{"formula": "4H-SiC", "case": "V_Si–F_i complex, 4H polytype, charge -2, spin 1/2, on the quasi-cubic site of Si, about Cs symmetry, nucleus: C with 4 Si at 1.86 to 1.90 Å, 2.86 Å from the atom with the most spin, mean of 2 alike", "xc": "DD-PBE0 on HSE06 geometries", "carbon-13 contact hyperfine coupling [MHz]": 15.0, "axial component b of the carbon-13 hyperfine tensor (A∥ = a + 2b) [MHz]": 3.95, "integrated spin magnetization in the atom's Voronoi volume [electrons]": 0.035}
{"formula": "CH3CH dissociation into CH3 and CH on the Si-terminated (011) surface of PtSi (lattice axes b < a < c)", "xc": "harmonic transition-state theory on optB88-vdW//rev-vdW-DF2", "remark": "the same calculation in rev-vdW-DF2 missed its lab check on barriers; the surface itself rearranges", "log10 of the reverse rate coefficient in s⁻¹ per surface site at 300 °C, for unit coverages of the reacting species": -7.9}
{"formula": "amorphous fluorinated silicon oxide (SiOF) with 7 at.% fluorine (simulation cell Si36F8O68)", "case": "reaction Si-F + H2O → Si-OH + HF of one molecule with one Si-F bond, one representative site, reacting bond 1.58 Å, attacked Si coordinated by F (1.58 Å) and 3 O (1.60, 1.60, 1.63 Å), leaving F by 1 Si", "xc": "rev-vdW-DF2 on r2SCAN+rVV10 geometries", "remark": "the same calculation in r2SCAN+rVV10 missed its lab check on reaction energies; the glass is a bond-switching model", "ΔE_r (free gas + empty glass → reacted glass + free gaseous byproduct, < 0 if favorable) [eV]": 0.29}
{"formula": "CH3CH2CH2CH2 adsorbed on the Al/Rh-terminated RhAl(110) surface", "xc": "RPBE//rev-vdW-DF2", "remark": "the same calculation in rev-vdW-DF2 missed its lab check", "formation energy ΔE_f with respect to gaseous CH4 and H2 [eV]": 3.56}
{"formula": "wurtzite-type AlN with lutetium substituted on 16.7% of the cation sites", "case": "(0001) thin film under +1% biaxial strain, one quasirandom Al40Lu8N48 supercell", "xc": "r2SCAN+rVV10", "remark": "not checked against measurements", "lattice constant a [Å]": 3.239, "c [Å]": 5.004}
{"formula": "the gas-phase dissociative ionization e⁻ + ZnEt(OMe) → ZnEt⁺ + OCH3 + 2 e⁻", "xc": "ωB97M-V//ωB97X-D3(BJ)", "remark": "not checked against measurements", "0 K thermochemical threshold energy [eV]": 10.59}
{"formula": "decomposition SiH3N(CH3)2* → SiH2N(CH3)2* + H* over MnP-structured RhSi (011), Si termination, axes b < a < c", "xc": "RPBE//rev-vdW-DF2", "remark": "it probably has a faster way to split", "E_a from the adsorbed reactant [eV]": 0.07, "apparent activation energy relative to the gas-phase reactant [eV]": -0.54}
{"formula": "NaCl-type HgTe", "case": "at the r2SCAN equilibrium geometry", "xc": "LAK", "remark": "without dispersion, so weakly bound layers or chains may lie too far apart; the lattice has imaginary phonons at 295 K in one or more functionals", "⟨v_F⟩ [×10⁵ m/s]": 9.11}
{"formula": "amorphous In-Ga-Zn oxide (In:Ga:Zn = 3:1:1)", "case": "Zn atom (bonded to 5 O; 2.21 Å from the defect) at an O vacancy (charge +2; the missing O was bonded to 2 In and 2 Zn; nearest metals Zn at 2.2 Å, In at 2.4 Å, In at 2.5 Å, Zn at 2.7 Å and Ga at 3.4 Å)", "xc": "LAK on r2SCAN geometries", "remark": "such values missed their lab check; a learned potential made the glass", "C_Q(⁶⁷Zn) [MHz]": 24.9}
{"formula": "clean Ru(0001)", "case": "C atom (in CH2; bonded to 2 H, and to 3 Ru of the surface) of the adsorbed product of the step Me* → CH2* + H* (earlier: Me is adsorbed alone), θ = 0.99 nm⁻²", "xc": "PBEsol ΔSCF on r2SCAN+rVV10 geometries", "remark": "not checked against measurements; the product may have lower forms", "C 1s CLS relative to C coordinated to 4 H in an isolated CH4 molecule, with the pre-adsorption surface work function added [eV]": -1.94}
{"formula": "polar orthorhombic (Pca21) ZrO2 with Gd on 6.25% of the cation sites and Ta on 6.25% of the cation sites", "case": "cell and ions relaxed to zero stress, single Zr28Gd2Ta2O64 SQS cell", "xc": "r2SCAN+rVV10", "Z*(Gd), mean [e]": 4.08, "Z*(Zr), mean [e]": 5.38, "Z*(Ta), mean [e]": 6.29, "Z*(O), mean [e]": -2.68}
{"formula": "rutile SnO2", "sg": "P42/mnm", "case": "Er on Sn's site, charge -1, no free-carrier scattering, 1e20 defects/cm³", "xc": "PBEsol (partly with r2SCAN force constants) + T-matrix and Boltzmann transport", "remark": "the same calculation in r2SCAN missed its lab check on dopants that give free carriers; the defect's scattering is probably a little low", "κ_L (⊥ c, 300 K) [W m⁻¹ K⁻¹]": 26.1, "lattice contribution to the thermal conductivity in the c direction at 300 K [W m⁻¹ K⁻¹]": 37.1}
{"formula": "SrTiO3 in its perovskite form", "case": "(110) film clamped to the lattice of SrMoO3, space group Cc, pseudocubic axes a ≤ b, single domain at 0 K and fixed strain", "xc": "DFT (LDA)", "remark": "the same calculation in r2SCAN+rVV10 missed its lab check; seems to include a switch that may be irreversible; the cell is polar, so this may be a frozen ferroelectric's response; r2SCAN+rVV10 missed a lab check of how strain shifts anatase's soft mode; omits the quantum motion that keeps real SrTiO3 non-polar", "field-induced polarization perpendicular to the film at 1 MV/cm, for the softer field polarity [μC cm⁻²]": 28.80, "energy-storage density W at 1 MV/cm normal to the film in the softer sense [J/cm³]": 7.30}
{"formula": "the gas-phase reaction PH2(OEt) → PH3 + MeCHO", "xc": "r2SCAN-D4//PBE0-D3(BJ)", "remark": "not checked against measurements", "molar enthalpy of reaction, Δ_rH_m, at 298 K [kJ/mol]": 57.4}
{"formula": "a-InGaZnO (In:Ga:Zn = 1:3:2)", "case": "36 Ga atoms, melt-quench model no. 4, without defects", "xc": "DFT (r2SCAN)", "remark": "such values missed their lab check; a learned potential made the glass", "overall mean magnitude of the ⁷¹Ga NMR quadrupolar coupling C_Q [MHz]": 16.2, "mean absolute ⁷¹Ga quadrupolar coupling constant C_Q over the 30 sites coordinated by 4 O atoms [MHz]": 15.6, "mean absolute ⁷¹Ga quadrupolar coupling constant C_Q over the 6 sites coordinated by 5 O atoms [MHz]": 19.4}
{"formula": "native oxide of molybdenum, modeled as amorphous MoO3 with 4.1 OH per nm²", "case": "MoO2Cl2 adsorbed on a full inhibitor layer of butanethiol (bound by BuSH + OH* → C4H9S* + H2O; 4.1 per nm²), in-plane cell area 1.46 nm², pressure of the gas 10 Pa", "xc": "transition-state theory on rev-vdW-DF2//r2SCAN+rVV10", "remark": "not checked against measurements; one patch of a glass that a learned potential made; with estimated vibrations", "common logarithm of the fraction of sites occupied by the intact molecule at equilibrium at 400 °C, disregarding reactions": -9.5}
{"formula": "polar orthorhombic (Pca21) ZrO2 with Mg on 3.12% of the cation sites and compensating vacancies on 1.56% of the O sites", "case": "stress-free, one quasi-random Zr31MgO63 cell, uniform polarization reversal with oxygen crossing the cation planes, through Pbcm", "xc": "HSE06 on r2SCAN+rVV10 geometries", "remark": "not checked against measurements", "polarisation switching barrier [meV per formula unit]": 155.0}
{"formula": "CO2 adsorbed on bare β-Ga2O3(010)", "case": "coverage 0.73 per nm², intact", "xc": "r2SCAN+rVV10", "remark": "the surface is metastable, as it has a lower form", "shortest adsorbate–surface O–Ga distance [Å]": 1.91, "shortest adsorbate–surface C–O distance [Å]": 1.35, "largest C-O bond length change upon adsorption [Å]": 0.123}
{"formula": "the gas-phase reaction TeH(NMe2) → TeH2 + MeN=CH2", "xc": "r2SCAN-D4//PBE0-D3(BJ)", "remark": "not checked against measurements", "molar enthalpy of reaction, Δ_rH_m, at 298 K [kJ/mol]": 42.2}
{"formula": "Sb-doped ZnO (P63mc, 6.25% of Zn sites substituted, 2.6×10²¹ cm⁻³)", "case": "periodic array of neutral dopants, at the undoped r2SCAN lattice, site symmetry 1", "xc": "DFT (r2SCAN)", "remark": "not checked against measurements; another form is close in energy, and other methods may prefer it", "c-axis lattice strain upon cell relaxation [%]": 0.652, "fractional change in lattice spacing normal to c if the supercell were relaxed [%]": 0.956, "dopant lattice expansion coefficient β = (Δa/a)/N [Å³]": 3.23, "computed lattice-strain component of ΔE_g upon doping [eV]": -0.034}
{"formula": "elementary step CH3C(CH3)CH3* + * → CH3C(CH2)CH3* + H* on RuAl(100) with Al termination", "xc": "rev-vdW-DF2", "remark": "this method missed its lab check", "E_a from the adsorbed reactant [eV]": 1.41}
{"formula": "YScO3 in the ilmenite (FeTiO3-type) structure", "case": "R-3 phase, no external stress", "xc": "r2SCAN+rVV10", "remark": "not checked against measurements; the ilmenite-type cell's phonons weren't tested", "smallest lattice constant [Å]": 5.532, "length of the intermediate cell axis [Å]": 5.532, "longest lattice parameter [Å]": 14.653, "V_f.u. [Å³]": 64.73, "largest atomic shift from an ideal position [Å]": 0.14}
{"formula": "H2O impurity (one molecule, intact or as two OH) in amorphous 4:2:3 In-Ga-Zn oxide", "case": "at a site beside a void where it rests at charge 0 as two hydroxyls, with O bonded to In at 2.19 Å, In at 2.19 Å, Ga at 2.29 Å, and O bonded to In at 2.13 Å, In at 2.16 Å, Fermi level at the conduction band minimum, against water vapour", "xc": "HSE06 (relaxed in HSE06)", "remark": "a learned potential made the glass; not checked against measurements, and a related check on crystals missed; without dispersion; one site in one model", "ΔE_f (charge 0) [eV]": -0.46}
{"formula": "HF2⁻-induced Si–O bond scission in Si(CH3)3–OH (low-k OSG cluster model) in aqueous solution", "case": "3 more waters included explicitly, 1 mol dm⁻³ etchant, proceeds directly with no adduct", "xc": "B3LYP-D4/C-PCM", "remark": "this method missed its lab check", "free-energy increase ΔG at 25 °C between the two states identified by ωB97M-V as setting the barrier [kJ/mol]": 89.9}